Formula, Case, Functional, Remark, "Shortest hydrogen bond (O-H···N, from the surface's H to the acceptor) [Å]"
atomic N adsorbed on α-cristobalite SiO2(101) with 2.4 OSiMe3 and 2.4 OH per nm², coverage 0.61 per nm², r2SCAN+rVV10, "one of several forms of this termination; at best metastable, as a reacted form is lower in r2SCAN+rVV10", 2.39